At the HSE06@PBE level, tetragonal WSe3 (P-421m) shows a calculated direct gap Eg,dir of 1.783 eV.
At the hybrid DFT (HSE06) level, orthorhombic Sc3BAl2N6 (Amm2) shows a calculated direct gap Eg,dir of 2.255 eV.
At the DFT-LDA level, monoclinic Li4YTaO6 (C2) (uniaxial strain ε = +2.4% along [100]) shows a calculated direct gap Eg,dir of 3.939 eV.
At the hybrid DFT (HSE06) level, LiCl (P63mc) shows a calculated direct gap Eg,dir of 7.194 eV. When LiCl (rock-salt, Fm-3m) is measured, the band gap is 9.5 eV (approximate).